[HSE06 ΔSCF on r2SCAN+rVV10 geometries] Al2O3(0001) (α phase, clean surface), C atom (bonded to H, 2 C and Ru; one of 8 alike) of intact adsorbed Ru(EtCp)2, surface coverage 0.73 nm⁻² (remark: its lab check passed, but had no case like this): binding energy Eb of the carbon 1s level with respect to the vacuum level of the surface without adsorbates (calibrated to one measured line) = 290.23 eV
[ωB97X-D3(BJ)] gaseous CHF2CHF2, name: 1,1,2,2-tetrafluoroethane: zero point energy (ZPE) = 1.258 eV, smallest harmonic wavenumber = 85 cm⁻¹, highest harmonic frequency = 3126 cm⁻¹
[r2SCAN+rVV10//rev-vdW-DF2] elementary step HN(CH3)2* + * → N(CH3)2* + H* on TaSi2(10-12) with Si termination (remark: the same calculation in rev-vdW-DF2 missed its lab check): energy barrier for the surface reaction from the adsorbed initial state = 1.00 eV, TS energy vs. gas-phase reactant = -0.30 eV
[DFT (r2SCAN)] wurtzite GaN with Sc on 50% of the cation sites, with the dopants confined to every second basal plane, stress-free, Ga24Sc24N48 cell: unit-cell parameter a = 3.366 Å, lattice parameter c = 5.252 Å
[RPBE//r2SCAN+rVV10] Si3N4 (amorphous, surface NH2: 4.3 nm⁻², surface NH: 4.3 nm⁻²), etch step (*N)3Si(NH2) + H2O(g) → (*N)3Si(OH) + NH3(g) (H2O replacing NH2), Si site with initial Si-N bond lengths of 1.73, 1.73, 1.79 and 1.79 Å, cleavage of the 1.73 Å bond, 1.16 nm² surface cell (remark: r2SCAN+rVV10 missed its lab check on barriers; its edge-sharing tetrahedra may be unusually reactive; one patch of a glass that a learned potential made; one site of one small amorphous model; the surface is metastable, as it has a lower form): activation barrier relative to the adsorbed reactants = 1.42 eV, barrier height relative to the separated reactants = 1.13 eV, backward barrier from the surface-bound products = 1.69 eV
[transition-state theory on ωB97M-V//r2SCAN+rVV10] a-HfO2 (6.7 OH/nm²), reaction C4H9S* + H2O → BuSH + OH* at a full inhibitor layer of butanethiol (bound by BuSH + OH* → C4H9S* + H2O; 3.3 per nm²), 1.19 nm² periodic slab, gas held at 10 Pa (remark: r2SCAN+rVV10 missed its lab check on layers' densities and losses; an upper limit; from a constrained structure, not a true saddle; one patch of a glass that a learned potential made; with estimated vibrations): kB T² d ln k/dT for the reaction from the adsorbed state at 250 °C = 0.98 eV, log k (base 10, k in s⁻¹) for the surface reaction from the adsorbed state at 250 °C = 5.5, log10 of the reaction probability per impingement at T = 250 °C = -5.1
[ωB97M-V/C-PCM//B3LYP-D4] aqueous cleavage of the Si-H bond of Si(OH)-H on an edge of a ten-atom cage cut from silicon and capped with H, as on a (100) face (a cluster model of silicon) by OH⁻, associative attack at 1 molar etchant, with 3 more water molecules included explicitly (remark: this method missed its lab check): Δ‡G at 25 °C (greatest increase from the reactants or any preceding local minimum) = 59.5 kJ/mol, lg(k/s⁻¹) per bond from Eyring theory at 25 °C and c(etchant) = 1 mol/L = 2.4
[RPBE] Ru on the Ni sublattice at the Σ9 (221)[1-10] symmetric tilt GB of CsCl-ordered NiAl, solute coverage of one atom per 0.74 nm² (remark: not checked against measurements): segregation energy at the most stable site, relative to a substitutional site in bulk NiAl (negative = favorable segregation) = 0.07 eV
[transition-state theory on r2SCAN+rVV10] TiN(100) (clean surface), MoO2Cl2 adsorbed on a full inhibitor layer of 3-hexyne (bound by hexyne → C6H9* + ½ H2; 2.8 per nm²), 1.78 nm² periodic slab, gas held at 10 Pa (remark: not checked against measurements; its electronic state is in doubt; with estimated vibrations): common logarithm of the fraction of sites occupied by the intact molecule at equilibrium at 400 °C, disregarding reactions = 0.0
[r2SCAN+rVV10] borophosphosilicate glass with three B and two P to 14 Si (modelled as Si28B6P4O75), reaction B-O + H2 → B-H + H-O of one molecule with one B-O bond, at one 1.36 Å bond picked for a low product, with the attacked B bonded to 3 O, and the leaving O to 1 B and 1 Si at an angle of 149° to the bond (remark: the glass is a bond-switching model): calculated band gap at Γ of the host cell before the molecule is added = 5.78 eV, calculated Γ-point band gap of the supercell in the pre-reaction complex = 5.82 eV, calculated Eg(Γ) at the transition state = 5.74 eV, calculated zone-centre energy gap of the cell at the product geometry = 5.80 eV
[scalar-relativistic LDA] free pair of neutral lanthanum and lutetium atoms, unrestricted formalism, lowest electronic state obtained (remark: unlike r2SCAN's): number of unpaired electrons (nα − nβ) at r = 0.6 Å = 2, number of unpaired electrons (nα − nβ) at r = 0.7 Å = 2, number of unpaired electrons (nα − nβ) at r = 1.3 Å = 0.00, number of unpaired electrons (nα − nβ) at r = 2.4 Å = 0.00, number of unpaired electrons (nα − nβ) at r = 2.6 Å = 2
[r2SCAN+rVV10//rev-vdW-DF2] reaction CHCCHCCH* → CHCCH* + CHC* on Si-terminated PtSi(011) (axes b < a < c) (remark: not checked against measurements): reaction energy with each species adsorbed separately = 0.53 eV
[DFT (LDA)] Te-alloyed anatase TiO2 with 1 Te on the Ti sublattice per 8 formula units, fully relaxed, P-42m, axes of the ideal anatase cell, a ≤ b (remark: the same calculation in PBEsol on the r2SCAN+rVV10 structure missed its lab check; the gap is narrow, which makes responses unsure): optical dielectric constant ε_opt (E ∥ a) = 7.96, electronic dielectric constant ε∞ along b = 7.96, c-axis electronic dielectric constant = 7.06
[r2SCAN+rVV10] otherwise H-terminated GaN(0001)-(2×2) with N adatoms, reaction C2H5* + H* → C2H6(g) (recombinative desorption) at an adatom and the nearest rest atom (N-C2H5 and Ga-H), 1.05 nm² simulation cell (remark: not checked against measurements; the reference surface relaxed to a lower form): reaction energy ΔEr to the isolated products = 2.20 eV, reaction energy with products still adsorbed = 1.73 eV, product desorption energy = 0.46 eV
[LAK + Boltzmann transport] Al/Sc-terminated L12 Al3Sc(100) with a flat, clean surface, (1×1) surface cell (remark: the same calculation in r2SCAN missed its lab check on pure metals): surface diffuseness 1 − p (0 = fully specular) = 0.004, thickness-normalized surface resistivity contribution, Δρ·t per surface, thick film = 0.10 μΩ cm nm, non-specularity 1 − p of electron scattering, unrelaxed geometry (0 if specular) = 0.007, surface-scattering contribution to the resistivity–thickness product per surface, thick-film limit, for fully diffuse scattering (p = 0) = 26.88 μΩ cm nm
[RPBE//r2SCAN+rVV10] a-InGaZnO4 with 6.9 OH/nm², reaction O-H* + Ta(NtBu)(NEt2)3 → O-Ta(NtBu)(NEt2)2* + HNEt2 (first ligand exchange), 1.16 nm² simulation cell (remark: r2SCAN+rVV10 missed its lab check on barriers; crowded by its periodic images; one patch of a glass that a learned potential made): activation barrier relative to the adsorbed state = 0.84 eV, transition state energy with respect to the isolated reactants = 1.97 eV, backward barrier from the adsorbed products = 0.42 eV
[DFT (r2SCAN)] non-crystalline In–Ga–Zn oxide with [In]:[Ga]:[Zn] = 5:1:3, In atom (bonded to 6 O; 3.41 Å from the defect) at an O vacancy holding one H (charge -1; as H on metal; the missing O was bonded to 3 In and 1 Zn; nearest metals In at 1.7 Å, Zn at 2.1 Å, In at 2.5 Å, In at 2.6 Å and In at 3.4 Å) (remark: such values missed their lab check, which had only other elements; a learned potential made the glass; it may ionize in a larger cell; metals trap two of the electrons, and in HSE06 such forms are almost never as stable as charge +1): nuclear quadrupole interaction constant C_Q(¹¹⁵In) = -273 MHz, asymmetry parameter η of the electric field gradient tensor = 0.20
[HISS] (O2)_i in amorphous In–Ga–Zn–O (In:Ga:Zn = 1:1:2), void-adjacent site where it sits as triplet O2 in charge state 0, neither O bonded to a metal, EF at the CBM, relative to O2 gas (remark: a learned potential made the glass; not checked against measurements, and a related check on crystals missed; without dispersion; one site in one model): defect formation energy, q = 0 = 0.64 eV
[r2SCAN+rVV10] CaTiO3 in the perovskite structure with 1 La and 1 Ga substituting for Ca and Ti, respectively, per 8 f.u., single stress-free SQS cell, P1, axes apc ≤ bpc ≤ cpc (remark: not checked against measurements; the cell is polar, so this may be a frozen ferroelectric's response; includes local shifts around the defects): ionic polarisation (point-charge model, formal valences) = 3.8 μC/cm²
[PBE0-D3(BJ)//ωB97X-D3(BJ)] the gas-phase dissociative electron attachment e⁻ + CF3CH=CHF → CHFCHCF2 + F⁻, parent molecule: (E)-1,3,3,3-tetrafluoropropene (remark: not checked against measurements): thermochemical reaction threshold ΔE(0 K) = 1.51 eV
[LAK + Boltzmann transport with a constant relaxation time] Y3Ru (Pnma), r2SCAN structure, axes c < a < b (remark: the same calculation in r2SCAN missed its lab check on Hall coefficients for a constant mean free path): low-field Hall coefficient R0 for H ∥ a at T = 295 K = -4.22 ×10⁻¹⁰ m³/C, ordinary Hall effect (OHE) coefficient in a weak b-axis magnetic field at 295 K (negative for electrons) = -7.61 ×10⁻¹⁰ m³/C, ordinary part of the weak-field Hall coefficient at 295 K for H//c (RH < 0 if electron-like) = 3.88 ×10⁻¹⁰ m³/C, directional mean of the ordinary Hall coefficient for ωcτ ≪ 1 at 295 K (RH < 0 for electrons) = -2.65 ×10⁻¹⁰ m³/C
[r2SCAN+rVV10 on r2SCAN geometries] single Sb atom inserted into an organosilicate glass network (SiCOH) with a 2:3 ratio of methyl groups to Si atoms, +1 charge state, Fermi level at the middle of the gap, averaged over supercells using the most stable site in each (remark: not checked against measurements; the glass is a bond-switching model): incorporation energy with respect to bulk Sb = 2.62 eV, dissolution energy with respect to a free Sb atom = -0.18 eV
[HSE06 on r2SCAN+rVV10 geometries] wurtzite Al0.75Sc0.25N doped with Ge (18.8% of cation sites), charge-compensated by cation vacancies (6.25% of cation sites), fully relaxed, one Al24Sc12Ge9N48 SQS, lowest unconstrained polarization switching pathway found for 48 f.u.: calculated band gap (at the transition state) = 3.53 eV
[PBEsol ΔSCF on r2SCAN+rVV10 geometries] adsorbate-free CoSi2(111) cut to expose an intact Si-Co-Si sandwich layer, C atom (in C8H21N2Si; bonded to 3 H and C; one of 4 alike) of reacted SiH2(NEt2)2 (split into C8H21N2Si (on Co and Si) and H (on Co)), surface coverage 0.91 nm⁻² (remark: not checked against measurements; other products may be lower; the hole is probably overscreened in this small cell): core-level C 1s binding-energy shift (relative to C bonded to 3 H and C in gaseous SiH2(NEt2)2, after adding the adsorbate-free surface's work function) = 0.15 eV